{"compound": "Mo replacing Ni at a (101) twin boundary in NiSi (MnP-type)", "system": "0.99 at/nm² of solute", "method": "DFT-LDA", "remark": "a lower structure may exist; the functionals differ on the solute's moment", "magnetic moment of the Mo solute [μB]": 0.00}